Calculated properties

compound, case, functional, remark, Ta 4f7/2 core-level shift with respect to the substrate line [eV]
"bare θ-TaN(0001), ending in Ta", "surface Ta atom (bonded to H and 3 N, and to O and C of the adsorbate; level with the adsorbate-free surface's top heavy atom) beside reacted acetic acid (split into C2H3O (on Ta), O (on Ta) and H (on Ta)), θ = 1.12 nm⁻²", RPBE ΔSCF on r²SCAN+rVV10 geometries, "its lab check passed, but had no case like this; the surface is metastable, as it has a lower form; other products may be lower", -0.38